{"compound": "LiYTeS", "space_group": "R3m, no. 160", "method": "HSE06", "calculated smallest valence-to-conduction band separation at the same k-point [eV]": 2.96, "mass density [g/cm³]": 4.38}